Simulation summary

Calculations on gaseous SbMe2(NEt2) (name: (diethylamido)dimethylantimony) with ωB97X-D3(BJ) yield a shortest Sb-C distance (center to ligand) of 2.135 Å, a longest Sb-C distance (center to ligand) of 2.145 Å, a Sb-N distance of 2.015 Å, a C-Sb-C angle of 94 degrees, a smallest C-Sb-N angle of 96 degrees and a largest C-Sb-N angle of 100 degrees.